Calculated properties

Compound  Space group  observed  Method  Result
Mg2Cu3Si-type Mn₂Co₃Ge  -  -  r2SCAN meta-GGA  crystallographic density Dx 7.77 g cm⁻³; cohesive energy per atom 4.25 eV per atom; density of states at the Fermi energy 0.722 per eV per atom
RhTeF  No. 194  -  r2SCAN+rVV10  crystallographic density Dx 6.62 g cm⁻³; formation energy ΔEcp relative to the most competing phases 218 meV per atom; cohesive energy per atom 4.00 eV per atom
LaOSe  P21/c  -  r2SCAN+rVV10  crystallographic density Dx 5.97 g cm⁻³; formation energy ΔEcp relative to the most competing phases 92 meV per atom; cohesive energy per atom 6.07 eV per atom
cubic Laves phase yttrium dialuminide  -  density 3.933 g/cm³ (X-ray density)  r2SCAN meta-GGA  crystallographic density Dx 3.92 g cm⁻³; formation energy ΔEcp relative to the most competing phases -93 meV per atom; cohesive energy per atom 4.36 eV per atom; density of states at the Fermi energy 0.58 per eV per atom
(H3O)HS2O3Cl4  P21  -  r2SCAN+D4  crystallographic density Dx 1.75 g cm⁻³; formation energy ΔEcp relative to the most competing phases 44 meV per atom
KOsO₃  No. 221  -  r2SCAN meta-GGA  crystallographic density Dx 7.81 g cm⁻³; formation energy ΔEcp relative to the most competing phases 43 meV per atom; cohesive energy per atom 4.93 eV per atom
RbScTiO4  I-4  -  r2SCAN meta-GGA  crystallographic density Dx 2.79 g cm⁻³; formation energy ΔEcp relative to the most competing phases 127 meV per atom; cohesive energy per atom 6.09 eV per atom
CaMnCuGe₂  No. 119  -  DFT (PBE)  crystallographic density Dx 5.53 g cm⁻³; formation energy ΔEcp relative to the most competing phases 25 meV per atom; cohesive energy per atom 3.69 eV per atom; density of states at the Fermi energy 0.52 per eV per atom